Formula	Functional	Remark	Result
amorphous Al0.6Y0.4O0.91N0.39 on 4H-SiC	r2SCAN with hybrid band edges	a learned potential made the glass; this method failed a lab check: barrier for electrons	ΔE$_c$ (barrier for electrons) 0.455 eV
hexagonal InN (11-20) covered by tetragonal Mo$_2$N (001)	r2SCAN+rVV10	-	d$_{min}$ (film–substrate) 1.81 Å; interfacial dipole energy -0.297 eV
F-43m GaP(110) on I-42d CaGeN2(110), fit 2	r2SCAN+rVV10 with HSE06 band edges	-	valence band discontinuity ΔE$_v$ (positive if higher in GaP) 0.869 eV; conduction band discontinuity ΔE$_c$ (positive if higher in GaP) -0.928 eV
monoclinic ScNbO$_4$ (110) covered by cubic PbF$_2$ (110)	r2SCAN+rVV10 with HSE06 band edges	-	valence band discontinuity ΔE$_v$ (positive if higher in PbF$_2$) 0.0400 eV; conduction band discontinuity ΔE$_c$ (positive if higher in PbF$_2$) 0.332 eV